Simulation summary

C-doped AlN (P63mc, 6.25% of Al sites substituted, 3.0×10²¹ cm⁻³), periodic array of neutral dopants, undoped r2SCAN lattice, site symmetry m, no SOC by r2SCAN (remark: not checked against measurements) => mean energy of the minority-spin C p level in the conduction band (above the valence band edge) 5.25 eV, bottom of the minority-spin C p level in the conduction band (above the valence band edge) 4.91 eV, top of the minority-spin C p level in the conduction band (above the valence band edge) 5.46 eV, filling of the minority-spin C p level in the conduction band 0.0 %, share on C of the minority-spin C p level in the conduction band 44 %